First-principles data

formula	space group	case	functional	remark	isotropic ¹⁰³Rh hyperfine coupling a [MHz]	axial ¹⁰³Rh hyperfine coupling b (A∥ = a + 2b) [MHz]
monoclinic zirconium oxide	P21/c, No. 14	Rh_Zr center, charge -2, spin 1/2, about C1 symmetry, nucleus: Rh with 5 O at 2.02 to 2.19 Å, part of the defect and with the most spin	DD-PBE0 on HSE06 geometries	transition-metal guests' couplings missed their lab check; this charge is never the stable one; the orbital term is left out, and may be large	43.3	-23.2